CaTiB4 (P6/mmm) / r²SCAN / mean density of states in a window of roughly ±0.2 eV centred on E_F: 0.306 states/eV per atom / Drude plasma energy ħω_p averaged over directions: 4.450 eV / basal-plane Drude plasma energy ħω_p: 4.838 eV / intraband plasma frequency ω_p (E ∥ c): 3.550 eV / direction-averaged ρλ: 12.77 10⁻¹⁶ Ω m² / in-plane ρλ product: 11.01 10⁻¹⁶ Ω m²
Hf5Al (Cmmm) / GGA-PBEsol / mean density of states in a window of roughly ±0.2 eV centred on E_F: 1.024 states/eV per atom / isotropic shear modulus μ (Hill approximation): 49.39 GPa / Young's modulus (Voigt–Reuss–Hill average): 129.3 GPa / ν_VRH: 0.309 / polycrystalline P-wave velocity: 3.781 km s⁻¹ / shear sound speed (polycrystalline): 1.989 km s⁻¹
Ti3SnH (Pm-3m) / optB88-vdW / mean density of states in a window of roughly ±0.2 eV centred on E_F: 1.257 states/eV per atom
PtAg3 (Pm-3m), +1% uniaxial strain along [001] / HSE / mean density of states in a window of roughly ±0.2 eV centred on E_F: 0.254 states/eV per atom / ⟨v_F⟩: 11.03 10⁵ m/s / E_strained − E_unstrained: 0.213 meV per atom / applied uniaxial stress (σ > 0 for tension): 0.570 GPa
tungsten monocarbide (Cmcm) / HSE / mean density of states in a window of roughly ±0.2 eV centred on E_F: 0.356 states/eV per atom / ⟨v_F⟩: 8.406 10⁵ m/s
Hf4AlB2Te (P-6m2), in the unit cell of Hf4AlC2Te / LAK / mean density of states in a window of roughly ±0.2 eV centred on E_F: 0.406 states/eV per atom
Nb3IrPt2 (P4/mmm) / LDA / mean density of states in a window of roughly ±0.2 eV centred on E_F: 0.650 states/eV per atom
Ti2SbP (P6_3/mmc), in the unit cell of Zr2SbP / rSCAN / mean density of states in a window of roughly ±0.2 eV centred on E_F: 0.503 states/eV per atom
TiCo2Pt (P4/mmm), ε_biax = -2.25% in the (001) plane, all other strains zero / GGA-PBEsol (remark: doubtful: the cells may be in different spin or electronic states, so their differences needn't come from the stated change) / mean density of states in a window of roughly ±0.2 eV centred on E_F: 0.813 states/eV per atom / ⟨v_F⟩: 3.112 10⁵ m/s / maximum site-projected spin moment: 0.000 μ_B / E_strained − E_unstrained: 10.96 meV per atom / mean in-plane stress σ_∥ (positive = tensile): -11.90 GPa
Ca2CoNiIn4 (Amm2) / GGA-PBEsol / mean density of states in a window of roughly ±0.2 eV centred on E_F: 0.653 states/eV per atom / isotropic shear modulus μ (Hill approximation): 33.08 GPa / Young's modulus (Voigt–Reuss–Hill average): 84.96 GPa / ν_VRH: 0.284 / polycrystalline P-wave velocity: 4.079 km s⁻¹ / shear sound speed (polycrystalline): 2.239 km s⁻¹
RuGe2Al6 (P-62m) / r²SCAN / mean density of states in a window of roughly ±0.2 eV centred on E_F: 0.271 states/eV per atom
LaAu4Sb (F-43m) / mBEEF (remark: doubtful: the average over energy may be far from the value at the Fermi level itself, and can even change the other way) / mean density of states in a window of roughly ±0.2 eV centred on E_F: 0.262 states/eV per atom
LiSrZnF6 (P312), +1.5% biaxial strain in the (0001) plane / rSCAN / mean density of states in a window of roughly ±0.2 eV centred on E_F: 1.057 states/eV per atom
Nb2Pd (I4/mcm), in the unit cell of Nb2Ni / LDA / mean density of states in a window of roughly ±0.2 eV centred on E_F: 1.031 states/eV per atom
C54 TiGe2 (Fddd) / LDA / mean density of states in a window of roughly ±0.2 eV centred on E_F: 0.345 states/eV per atom
CdI2-type titanium(IV) telluride, ε = +1.5% along [1-100], all other strain components zero / r²SCAN / mean density of states in a window of roughly ±0.2 eV centred on E_F: 0.426 states/eV per atom / ⟨v_F⟩: 3.833 10⁵ m/s
NbRhCo4 (F-43m) / LDA / mean density of states in a window of roughly ±0.2 eV centred on E_F: 1.683 states/eV per atom / spin polarization ratio near the Fermi energy: -61.36 % / maximum site-projected spin moment: 1.335 μ_B
Pd2CuAs (Fm-3m) / PBEsol+SOC / mean density of states in a window of roughly ±0.2 eV centred on E_F: 0.431 states/eV per atom / ⟨v_F⟩: 6.178 10⁵ m/s
NiB4 (R-3m), ε_biax = +2% in the (0001) plane, all other strains zero / LDA / mean density of states in a window of roughly ±0.2 eV centred on E_F: 0.180 states/eV per atom / E_strained − E_unstrained: 9.307 meV per atom / mean in-plane stress σ_∥ (positive = tensile): 10.32 GPa
Sc2NO (R-3m) / r²SCAN / mean density of states in a window of roughly ±0.2 eV centred on E_F: 0.272 states/eV per atom / ⟨v_F⟩: 6.639 10⁵ m/s / Drude plasma energy ħω_p averaged over directions: 5.749 eV / basal-plane Drude plasma energy ħω_p: 6.047 eV / intraband plasma frequency ω_p (E ∥ c): 5.103 eV / direction-averaged ρλ: 10.95 10⁻¹⁶ Ω m²
W2IrAg (Pmmm) / GGA-PBEsol / mean density of states in a window of roughly ±0.2 eV centred on E_F: 0.536 states/eV per atom / ⟨v_F⟩: 4.679 10⁵ m/s / isotropic shear modulus μ (Hill approximation): 137.9 GPa / Young's modulus (Voigt–Reuss–Hill average): 356.1 GPa / Drude plasma energy ħω_p averaged over directions: 5.548 eV / direction-averaged ρλ: 10.14 10⁻¹⁶ Ω m²
ZnLaRu2Ge2 (P4mm) / rev-vdW-DF2 / mean density of states in a window of roughly ±0.2 eV centred on E_F: 0.438 states/eV per atom
Mg2LuAg (F-43m), on the lattice of Mg2LaAg / MS0 / mean density of states in a window of roughly ±0.2 eV centred on E_F: 0.681 states/eV per atom / ⟨v_F⟩: 5.546 10⁵ m/s
Ti2Ru4IrAl3 (P4mm) / r2SCAN+rVV10 / mean density of states in a window of roughly ±0.2 eV centred on E_F: 0.436 states/eV per atom